Compound; Symmetry; Case; Functional; Remark; Result
NaKPH(11-20) surface; No. 156; 12.4 Å film; hybrid DFT (HSE06); -; "slab thickness between the outermost nuclei 10.82 angstrom; shortest interatomic distance d_min 1.439 angstrom"
MgRb2HF3(100) surface; No. 71; 10.1 Å film; hybrid DFT (HSE06); -; "slab thickness between the outermost nuclei 8.323 angstrom; shortest interatomic distance d_min 1.918 angstrom"
Tl2HSBr(100) surface; No. 11; 6.0 Å film; DFT (r2SCAN); -; "slab thickness between the outermost nuclei 4.587 angstrom; shortest interatomic distance d_min 1.346 angstrom"
YHOS(010) surface; No. 11; 9.7 Å film; hybrid DFT (HSE06); -; "slab thickness between the outermost nuclei 9.381 angstrom; shortest interatomic distance d_min 0.959 angstrom"
AlRbPH(11-20) surface; No. 186; 9.9 Å film; hybrid DFT (HSE06); -; "slab thickness between the outermost nuclei 9.127 angstrom; shortest interatomic distance d_min 1.644 angstrom"
U-Co-Sn compound UCoSn; No. 189; (10-10) slab, 6.0 Å film; DFT-PBEsol; -; slab thickness between the outermost nuclei 4.620 angstrom
BaHOCl(010) surface; No. 62; 7.1 Å film; DFT (r2SCAN); -; "slab thickness between the outermost nuclei 5.893 angstrom; shortest interatomic distance d_min 0.969 angstrom"
Ag3Cu7; Pmmm; (110) surface, 4.0 Å film; DFT (r2SCAN); doubtful: the cells may differ in a second way, such as a distortion that only some of them made, so their differences needn't come from the stated change; slab thickness between the outermost nuclei 2.641 angstrom